Calculations on C2H6Hg in P2_1/c (strained +1.12% in shear between [001] and [010]) with r2SCAN+D3(BJ) (remark: doubtful) yield a directionally averaged hole effective mass (harmonic mean) of 1.597 mₑ.